Relaxed structures from a DFT study of a Ga vacancy near the interface of pseudomorphic Al0.25Ga0.75N on GaN(0001)

They can include metastable forms and reference structures, such as a clean host or a free molecule. Learned potentials proposed many of the starting structures, and made any amorphous part.

A periodic cell (Al40Ga279N320, charge -1, net moment 2 μB), relaxed in HSE06:
639
Lattice="12.7344 11.0283 0 -12.7344 11.0283 0 0 0 25.7721" pbc="T T T"
N -0.002 1.839 0.711
N -4.779 4.594 0.711
N -1.592 4.593 0.708
N 1.588 4.591 0.707
N 4.775 4.593 0.709
N -6.369 7.352 0.667
N -3.186 7.354 0.706
N -0.003 7.351 0.659
N 3.182 7.353 0.705
N 6.366 7.351 0.664
N -11.142 10.107 0.713
N -7.963 10.108 0.712
N -4.776 10.108 0.708
N -1.597 10.108 0.703
N 1.592 10.108 0.704
N 4.773 10.108 0.707
N 7.96 10.108 0.711
N 11.139 10.108 0.713
N -9.553 12.865 0.667
N -6.369 12.868 0.711
N -3.187 12.867 0.662
N -0.002 12.869 0.705
N 3.182 12.867 0.663
N 6.367 12.869 0.709
N 9.549 12.866 0.667
N -4.78 15.622 0.711
N -1.593 15.623 0.71
N 1.588 15.623 0.709
N 4.776 15.623 0.71
N -3.186 18.382 0.712
N -0.002 18.38 0.668
N 3.182 18.382 0.713
Ga -3.185 3.671 1.337
Ga -0.002 3.676 1.349
Ga 3.181 3.67 1.335
Ga -4.78 6.437 1.337
Ga -1.589 6.436 1.333
Ga 1.584 6.435 1.329
Ga 4.779 6.435 1.332
Ga -6.368 9.185 1.337
Ga -3.186 9.189 1.346
Ga -0.004 9.184 1.328
Ga 3.181 9.19 1.343
Ga 6.366 9.184 1.333
Ga -11.139 11.95 1.337
Ga -7.965 11.95 1.337
Ga -4.772 11.949 1.335
Ga -1.6 11.949 1.329
Ga 1.594 11.949 1.33
Ga 4.77 11.951 1.33
Ga 7.962 11.95 1.336
Ga 11.136 11.95 1.337
Ga -6.369 14.704 1.349
Ga -3.186 14.698 1.336
Ga -0.002 14.704 1.346
Ga 3.182 14.699 1.333
Ga 6.366 14.705 1.349
Ga -4.783 17.464 1.337
Ga -1.589 17.463 1.337
Ga 1.586 17.463 1.337
Ga 4.78 17.464 1.337
Ga -0.002 20.212 1.338
Ga -9.552 9.19 1.351
Ga 9.549 9.19 1.35
N -3.185 3.673 3.292
N -0.003 3.675 3.299
N 3.181 3.673 3.291
N -4.778 6.435 3.292
N -1.594 6.433 3.284
N 1.587 6.43 3.279
N 4.777 6.432 3.287
N -9.553 9.189 3.302
N -6.369 9.188 3.292
N -3.187 9.189 3.292
N -0.005 9.186 3.278
N 3.182 9.189 3.292
N 6.367 9.187 3.288
N 9.549 9.19 3.302
N -11.143 11.947 3.293
N -7.963 11.947 3.293
N -4.776 11.947 3.291
N -1.599 11.95 3.279
N 1.591 11.949 3.285
N 4.774 11.95 3.284
N 7.959 11.948 3.293
N 11.139 11.947 3.293
N -6.37 14.703 3.301
N -3.187 14.702 3.292
N -0.003 14.707 3.296
N 3.182 14.704 3.289
N 6.366 14.705 3.301
N -4.78 17.462 3.293
N -1.593 17.462 3.294
N 1.588 17.461 3.294
N 4.776 17.462 3.293
N -0.002 20.215 3.294
Ga -0.002 1.838 3.932
Ga -4.775 4.597 3.933
Ga -1.594 4.599 3.933
Ga 1.589 4.596 3.931
Ga 4.771 4.595 3.932
Ga 3.179 7.345 3.919
Ga -6.367 7.352 3.936
Ga -3.182 7.353 3.935
Ga -0.003 7.351 3.93
Ga 6.363 7.352 3.935
Ga -11.145 10.109 3.933
Ga -7.959 10.109 3.933
Ga -4.775 10.108 3.934
Ga -1.594 10.11 3.927
Ga 1.582 10.105 3.919
Ga 4.775 10.111 3.92
Ga 7.955 10.109 3.932
Ga 11.141 10.109 3.932
Ga -9.553 12.866 3.936
Ga -6.369 12.864 3.932
Ga -3.185 12.864 3.934
Ga -0.008 12.865 3.92
Ga 3.184 12.866 3.924
Ga 6.366 12.866 3.931
Ga 9.549 12.867 3.936
Ga -4.777 15.623 3.933
Ga -1.596 15.622 3.932
Ga 1.59 15.621 3.933
Ga 4.773 15.624 3.932
Ga -3.187 18.378 3.933
Ga -0.002 18.379 3.936
Ga 3.182 18.378 3.933
N -0.002 1.835 5.887
N -4.776 4.596 5.888
N -1.594 4.595 5.886
N 1.59 4.592 5.885
N 4.771 4.595 5.887
N 0.002 7.343 5.865
N 3.178 7.345 5.868
N -6.368 7.352 5.889
N -3.181 7.354 5.886
N 6.361 7.353 5.89
N -11.145 10.108 5.888
N -7.962 10.108 5.888
N -4.778 10.109 5.885
N -1.599 10.118 5.864
N 1.583 10.105 5.872
N 4.776 10.114 5.872
N 7.955 10.108 5.888
N 11.14 10.108 5.888
N -9.554 12.865 5.889
N -6.371 12.866 5.887
N -3.189 12.868 5.886
N -0.009 12.866 5.869
N 3.186 12.866 5.874
N 6.366 12.866 5.888
N 9.549 12.865 5.889
N -4.779 15.624 5.888
N -1.595 15.622 5.887
N 1.59 15.619 5.889
N 4.773 15.622 5.888
N -3.187 18.379 5.888
N -0.002 18.378 5.89
N 3.181 18.378 5.889
Ga -3.183 3.678 6.527
Ga -0.004 3.677 6.525
Ga 3.179 3.677 6.527
Ga -4.769 6.437 6.528
Ga -1.584 6.44 6.536
Ga 1.582 6.436 6.524
Ga 4.764 6.434 6.527
Ga -9.552 9.189 6.526
Ga -6.366 9.191 6.527
Ga -3.174 9.195 6.536
Ga 3.165 9.193 6.477
Ga 6.359 9.193 6.526
Ga 9.547 9.189 6.525
Ga -11.146 11.946 6.526
Ga -7.961 11.946 6.526
Ga -4.778 11.945 6.526
Ga -1.595 11.939 6.524
Ga 1.583 11.93 6.478
Ga 4.772 11.946 6.521
Ga 7.957 11.947 6.526
Ga 11.141 11.946 6.526
Ga -6.371 14.704 6.525
Ga -3.187 14.702 6.527
Ga -0.004 14.696 6.527
Ga 3.182 14.698 6.527
Ga 6.367 14.706 6.526
Ga -4.781 17.461 6.527
Ga -1.596 17.458 6.526
Ga 1.59 17.456 6.527
Ga 4.776 17.461 6.526
Ga -0.002 20.217 6.526
Ga -0.015 9.183 6.569
N -0.099 9.134 8.425
N 3.401 9.067 8.392
N 1.593 12.198 8.391
N -3.188 3.668 8.481
N -0.004 3.667 8.482
N 3.178 3.673 8.482
N -4.776 6.434 8.481
N -1.599 6.408 8.483
N 1.584 6.422 8.476
N 4.773 6.424 8.482
N -9.556 9.188 8.483
N -6.378 9.193 8.481
N -3.209 9.198 8.485
N 6.376 9.193 8.482
N 9.552 9.189 8.483
N -11.146 11.943 8.481
N -7.964 11.946 8.481
N -4.785 11.949 8.48
N -1.606 11.948 8.476
N 7.959 11.945 8.481
N 11.141 11.943 8.481
N 4.784 11.953 8.48
N -6.371 14.702 8.483
N -3.19 14.705 8.482
N -0.01 14.709 8.485
N 3.19 14.713 8.482
N 6.369 14.707 8.484
N -4.78 17.462 8.482
N -1.596 17.463 8.481
N 1.59 17.458 8.482
N 4.775 17.465 8.481
N -0.002 20.216 8.481
Ga -0.002 1.835 9.119
Ga -4.77 4.6 9.118
Ga -1.596 4.595 9.12
Ga 1.582 4.597 9.119
Ga 4.77 4.589 9.12
Ga 3.155 7.313 9.146
Ga -6.364 7.356 9.115
Ga -3.171 7.36 9.109
Ga 0.002 7.405 9.105
Ga 6.359 7.352 9.118
Ga -11.146 10.108 9.119
Ga -7.962 10.109 9.119
Ga -4.78 10.108 9.12
Ga -1.545 10.088 9.108
Ga 7.964 10.11 9.122
Ga 11.144 10.108 9.119
Ga -9.555 12.866 9.116
Ga -6.371 12.863 9.119
Ga -3.189 12.859 9.116
Ga -0.047 12.861 9.147
Ga 6.376 12.872 9.123
Ga 9.551 12.865 9.117
Ga -4.779 15.623 9.119
Ga -1.601 15.625 9.121
Ga 1.589 15.618 9.121
Ga 4.779 15.632 9.122
Ga -3.188 18.378 9.119
Ga -0.002 18.377 9.116
Ga 3.182 18.378 9.119
Ga 4.804 10.14 9.155
Ga 3.223 12.877 9.152
N -0.001 1.834 11.076
N -4.773 4.597 11.076
N -1.596 4.593 11.079
N 1.592 4.596 11.077
N 4.772 4.595 11.077
N -0.001 7.349 11.069
N 3.185 7.345 11.085
N -6.368 7.354 11.07
N -3.184 7.35 11.072
N 6.366 7.352 11.072
N -11.147 10.11 11.076
N -7.96 10.111 11.076
N -4.783 10.112 11.078
N -1.594 10.113 11.074
N 4.79 10.116 11.089
N 7.96 10.11 11.078
N 11.145 10.11 11.076
N -9.553 12.866 11.071
N -6.37 12.864 11.076
N -3.186 12.867 11.072
N -0.005 12.87 11.085
N 3.194 12.877 11.084
N 6.369 12.866 11.079
N 9.55 12.865 11.072
N -4.775 15.625 11.076
N -1.597 15.627 11.077
N 1.593 15.626 11.078
N 4.774 15.629 11.078
N -3.185 18.378 11.076
N -0.001 18.38 11.071
N 3.182 18.378 11.076
N 1.608 10.125 11.207
Ga -3.183 3.676 11.713
Ga -0.002 3.679 11.701
Ga 3.18 3.676 11.713
Ga -4.772 6.439 11.709
Ga -1.582 6.444 11.704
Ga 1.58 6.444 11.713
Ga 4.772 6.437 11.717
Ga -9.552 9.19 11.702
Ga -6.366 9.19 11.713
Ga -3.173 9.194 11.693
Ga 0.043 9.215 11.664
Ga 3.151 9.213 11.689
Ga 6.367 9.187 11.721
Ga 9.551 9.19 11.704
Ga -11.142 11.949 11.713
Ga -7.963 11.949 11.713
Ga -4.773 11.947 11.713
Ga -1.591 11.937 11.714
Ga 1.596 11.914 11.702
Ga 4.772 11.949 11.729
Ga 7.961 11.949 11.716
Ga 11.14 11.949 11.714
Ga -6.369 14.704 11.702
Ga -3.184 14.699 11.713
Ga -0.001 14.701 11.706
Ga 3.183 14.705 11.72
Ga 6.368 14.707 11.704
Ga -4.78 17.462 11.714
Ga -1.592 17.462 11.714
Ga 1.589 17.462 11.714
Ga 4.779 17.466 11.714
Ga -0.001 20.216 11.714
N -3.189 9.191 13.649
N -3.185 3.64 13.676
N 3.183 3.64 13.675
N 0 3.675 13.652
N -1.565 6.447 13.673
N 1.562 6.449 13.679
N 4.81 6.445 13.678
N -4.807 6.451 13.674
N -0.014 9.148 13.681
N -9.552 9.191 13.651
N -6.37 9.157 13.675
N 3.207 9.179 13.671
N 6.375 9.155 13.68
N 9.553 9.191 13.653
N -11.113 11.964 13.675
N -7.991 11.965 13.675
N -4.747 11.966 13.676
N -1.624 11.967 13.678
N 1.623 11.993 13.697
N 4.748 11.967 13.686
N 7.99 11.965 13.677
N 11.112 11.964 13.676
N -6.367 14.703 13.652
N -3.185 14.671 13.676
N -0.003 14.712 13.655
N 3.186 14.678 13.681
N 6.368 14.706 13.653
N -4.805 17.479 13.676
N -1.563 17.482 13.676
N 1.561 17.481 13.676
N 4.805 17.482 13.676
N 0 20.184 13.675
Ga 1.592 10.11 14.239
Ga 0 1.841 14.29
Ga -4.776 4.597 14.289
Ga -1.591 4.597 14.287
Ga 1.589 4.598 14.288
Ga 4.776 4.593 14.29
Al -6.366 7.354 14.275
Ga -3.181 7.357 14.284
Al -0.003 7.359 14.269
Ga 3.185 7.356 14.291
Al 6.367 7.352 14.278
Ga -11.141 10.109 14.29
Ga -7.961 10.109 14.289
Ga -4.772 10.108 14.286
Ga -1.587 10.103 14.281
Ga 4.774 10.105 14.295
Ga 7.962 10.109 14.292
Ga 11.141 10.109 14.291
Al -9.552 12.867 14.276
Ga -6.367 12.867 14.289
Al -3.182 12.865 14.275
Ga 0.002 12.869 14.29
Al 3.18 12.871 14.283
Ga 6.367 12.869 14.293
Al 9.55 12.867 14.277
Ga -4.778 15.622 14.29
Ga -1.592 15.623 14.29
Ga 1.589 15.623 14.291
Ga 4.778 15.626 14.292
Ga -3.185 18.383 14.291
Al -0.001 18.381 14.277
Ga 3.183 18.383 14.29
N 0 1.872 16.248
N -4.805 4.579 16.248
N -1.562 4.576 16.247
N 1.561 4.575 16.248
N 4.806 4.576 16.248
N -0.001 7.348 16.173
N -6.368 7.353 16.172
N -3.185 7.388 16.245
N 6.368 7.352 16.175
N -11.113 10.092 16.248
N -7.991 10.092 16.248
N -4.747 10.093 16.247
N -1.626 10.094 16.248
N 1.623 10.093 16.232
N 11.113 10.092 16.249
N -9.552 12.865 16.172
N -6.369 12.901 16.248
N -3.186 12.868 16.173
N 3.189 12.872 16.181
N 9.551 12.866 16.173
N -4.807 15.606 16.248
N -1.563 15.608 16.249
N -3.184 18.416 16.249
N -0.001 18.382 16.173
N 3.183 18.417 16.248
N 3.184 7.382 16.253
N 4.751 10.095 16.256
N 7.991 10.092 16.25
N -0.004 12.906 16.253
N 6.37 12.904 16.251
N 1.561 15.608 16.25
N 4.807 15.609 16.25
Ga -3.183 3.669 16.848
Al -0.001 3.677 16.843
Ga 3.182 3.668 16.848
Ga -4.781 6.439 16.847
Ga -1.584 6.439 16.845
Ga 1.583 6.437 16.846
Ga 4.781 6.437 16.849
Al -9.551 9.191 16.845
Ga -6.367 9.183 16.847
Al -3.183 9.191 16.841
Ga 0.004 9.186 16.832
Al 3.18 9.193 16.833
Al 9.551 9.191 16.847
Ga 1.598 11.947 16.835
Ga -11.136 11.952 16.849
Ga -7.967 11.952 16.848
Ga -4.768 11.951 16.847
Ga -1.6 11.951 16.845
Ga 11.135 11.952 16.849
Al -6.368 14.704 16.845
Ga -3.184 14.696 16.848
Al -0.001 14.704 16.846
Al 6.368 14.706 16.846
Ga -4.784 17.466 16.849
Ga -1.586 17.466 16.85
Ga 1.584 17.466 16.85
Ga 4.783 17.467 16.849
Ga 0 20.211 16.85
Ga 6.367 9.183 16.851
Ga 4.77 11.953 16.851
Ga 7.967 11.952 16.85
Ga 3.184 14.698 16.851
N -0.001 3.675 18.738
N -9.552 9.191 18.739
N -3.186 9.19 18.736
N 3.183 9.191 18.733
N 9.551 9.191 18.74
N -6.368 14.704 18.738
N -0.001 14.707 18.74
N 6.367 14.706 18.74
N -3.185 3.638 18.807
N 3.183 3.638 18.807
N -4.809 6.452 18.806
N -1.561 6.451 18.805
N 1.558 6.451 18.807
N 4.809 6.451 18.808
N -6.369 9.153 18.807
N -0.001 9.153 18.8
N 6.368 9.152 18.81
N -11.111 11.966 18.808
N -7.993 11.966 18.807
N -4.744 11.966 18.806
N -1.626 11.967 18.806
N 1.624 11.967 18.802
N 4.744 11.967 18.81
N 7.992 11.966 18.809
N 11.11 11.966 18.808
N -3.185 14.668 18.807
N 3.183 14.67 18.81
N -4.808 17.48 18.808
N -1.56 17.481 18.808
N 1.559 17.482 18.808
N 4.807 17.482 18.808
N -0.001 20.182 18.808
Ga -0.001 1.846 19.41
Ga -4.782 4.592 19.409
Ga -1.586 4.592 19.407
Ga 1.584 4.592 19.408
Ga 4.781 4.591 19.409
Al -6.368 7.353 19.408
Ga -3.184 7.36 19.406
Al -0.001 7.354 19.402
Ga 3.182 7.361 19.404
Al 6.367 7.352 19.409
Ga -11.137 10.106 19.411
Ga -7.966 10.106 19.41
Ga -4.769 10.105 19.407
Ga -1.597 10.105 19.402
Ga 1.597 10.106 19.401
Ga 4.767 10.105 19.405
Ga 7.965 10.106 19.41
Ga 11.135 10.106 19.411
Al -9.551 12.866 19.409
Ga -6.368 12.874 19.409
Al -3.184 12.866 19.407
Ga 0 12.873 19.404
Al 3.182 12.866 19.405
Ga 6.367 12.875 19.41
Al 9.55 12.867 19.409
Ga -4.783 15.619 19.409
Ga -1.586 15.62 19.41
Ga 1.584 15.621 19.41
Ga 4.782 15.621 19.41
Ga -3.184 18.388 19.41
Al -0.001 18.381 19.41
Ga 3.183 18.389 19.41
N -6.368 7.353 21.299
N -0.001 7.352 21.294
N 6.367 7.352 21.299
N -9.552 12.866 21.299
N -3.186 12.867 21.298
N 3.183 12.867 21.297
N 9.55 12.866 21.299
N -0.001 18.381 21.3
N -0.001 1.875 21.369
N -4.808 4.577 21.368
N -1.56 4.576 21.367
N 1.558 4.575 21.367
N 4.807 4.576 21.368
N -3.185 7.389 21.366
N 3.183 7.389 21.365
N -11.111 10.091 21.369
N -7.993 10.091 21.369
N -4.745 10.091 21.367
N -1.626 10.091 21.364
N 1.623 10.091 21.363
N 4.742 10.091 21.366
N 7.991 10.091 21.369
N 11.11 10.091 21.37
N -6.369 12.904 21.368
N -0.001 12.904 21.365
N 6.367 12.904 21.369
N -4.809 15.605 21.368
N -1.561 15.606 21.369
N 1.558 15.606 21.369
N 4.807 15.606 21.369
N -3.184 18.418 21.369
N 3.183 18.418 21.369
Ga -3.184 3.668 21.971
Al -0.001 3.676 21.971
Ga 3.182 3.667 21.97
Ga -4.784 6.438 21.97
Ga -1.585 6.438 21.967
Ga 1.583 6.438 21.966
Ga 4.781 6.438 21.968
Al -9.552 9.19 21.973
Ga -6.368 9.182 21.971
Al -3.184 9.191 21.968
Ga -0.001 9.182 21.965
Al 3.182 9.191 21.967
Ga 6.366 9.182 21.969
Al 9.55 9.19 21.973
Ga -11.136 11.952 21.972
Ga -7.968 11.952 21.971
Ga -4.769 11.952 21.969
Ga -1.6 11.951 21.966
Ga 1.598 11.951 21.966
Ga 4.767 11.952 21.968
Ga 7.966 11.952 21.971
Ga 11.134 11.952 21.972
Al -6.368 14.704 21.972
Ga -3.185 14.696 21.97
Al -0.001 14.704 21.97
Ga 3.183 14.696 21.969
Al 6.367 14.705 21.972
Ga -4.784 17.466 21.971
Ga -1.585 17.466 21.972
Ga 1.583 17.466 21.972
Ga 4.782 17.466 21.971
Ga -0.001 20.21 21.973
N -3.185 3.636 23.927
N 3.182 3.635 23.927
N -0.002 3.675 23.864
N -4.812 6.453 23.926
N -1.56 6.452 23.924
N 1.556 6.452 23.923
N 4.809 6.452 23.926
N -9.552 9.19 23.867
N -6.369 9.15 23.927
N -3.186 9.19 23.861
N -0.002 9.15 23.922
N 3.182 9.19 23.861
N 6.366 9.15 23.927
N 9.55 9.19 23.867
N -11.11 11.967 23.929
N -7.995 11.967 23.928
N -4.743 11.967 23.926
N -1.628 11.968 23.923
N 1.625 11.967 23.923
N 4.74 11.967 23.926
N 7.993 11.967 23.928
N 11.107 11.967 23.929
N -6.368 14.704 23.865
N -3.185 14.665 23.927
N -0.002 14.705 23.864
N 3.183 14.666 23.927
N 6.366 14.705 23.865
N -4.81 17.481 23.928
N -1.559 17.482 23.929
N 1.556 17.482 23.929
N 4.808 17.482 23.928
N -0.001 20.179 23.93
Ga -0.001 1.843 24.531
Ga -4.781 4.593 24.531
Ga -1.589 4.593 24.529
Ga 1.586 4.592 24.527
Ga 4.778 4.592 24.529
Al -6.368 7.352 24.54
Ga -3.185 7.357 24.527
Al -0.002 7.352 24.534
Ga 3.182 7.357 24.526
Al 6.366 7.352 24.538
Ga -11.139 10.107 24.532
Ga -7.964 10.107 24.531
Ga -4.772 10.107 24.529
Ga -1.598 10.106 24.524
Ga 1.594 10.107 24.524
Ga 4.769 10.107 24.527
Ga 7.962 10.107 24.53
Ga 11.137 10.107 24.532
Al -9.552 12.866 24.54
Ga -6.368 12.871 24.53
Al -3.186 12.866 24.537
Ga -0.002 12.871 24.526
Al 3.182 12.866 24.536
Ga 6.366 12.872 24.529
Al 9.549 12.867 24.54
Ga -4.781 15.62 24.531
Ga -1.589 15.621 24.53
Ga 1.586 15.621 24.529
Ga 4.779 15.621 24.53
Ga -3.185 18.385 24.532
Al -0.001 18.38 24.541
Ga 3.182 18.385 24.532
